Q: What does PET-MAD-S 1.6+D3(BJ) (machine-learned potential) give for Ga<sub>4</sub>TeS<sub>3</sub> [P3m1] ((0001)-plane biaxial strain: -0.75%)?
A: The lowest q = 0 optical phonon frequency ν<sub>opt</sub> (minus sign if imaginary) is 22.14 cm-1.